With r2SCAN+rVV10, we obtain for HgCd2SeS2 in Cmc21 a bulk over shear modulus of 4.10, a longitudinal sound speed of 3.62 km/s, a transverse sound speed of 1.56 km/s, a mean sound speed of 1.76 km/s, a Debye temperature of 176 K and a minimum lattice thermal conductivity of 0.42 W/(m K). Calculations on YAgAu2Zn2 in P-3m1 with r²SCAN (remark: metallic, and in good metals electrons carry most of the heat) yield a bulk over shear modulus of 2.92, a longitudinal sound speed of 3.71 km/s, a transverse sound speed of 1.80 km/s, a mean sound speed of 2.02 km/s, a Debye temperature of 227 K and a minimum lattice thermal conductivity of 0.58 W/(m K). With r²SCAN, we obtain for ScAg2Au8 in C2/m (remark: metallic, and in good metals electrons carry most of the heat) a bulk over shear modulus of 4.07, a longitudinal sound speed of 3.40 km/s, a transverse sound speed of 1.46 km/s, a mean sound speed of 1.65 km/s, a Debye temperature of 189 K and a minimum lattice thermal conductivity of 0.52 W/(m K). With r²SCAN, we obtain for MoIr3Al2 in P4/mmm (remark: metallic, and in good metals electrons carry most of the heat) a bulk over shear modulus of 1.68, a longitudinal sound speed of 5.87 km/s, a transverse sound speed of 3.38 km/s, a mean sound speed of 3.76 km/s, a Debye temperature of 466 K and a minimum lattice thermal conductivity of 1.2 W/(m K).